At the transition-state theory on optB88-vdW//r2SCAN+rVV10 level, the reaction Zr(NMe2)4 → Zr(NMe2)3* + NMe2* (Zr(NMe2)4 = tetrakis(dimethylamido)zirconium) at a full inhibitor layer of acetic acid (bound by AcOH → C2H3O2* + ½ H2; 7.4 per nm²), less one molecule per cell, on W (110), bare (1.48 nm² slab cell, gas phase at 10 Pa) (remark: not checked against measurements; a higher saddle may lie on the way; from a constrained structure, not a true saddle; the inhibitors move aside, over an unknown barrier; with estimated vibrations) shows a log10[k(250 °C)/s⁻¹] for the adsorbed precursor state reacting of -21.8.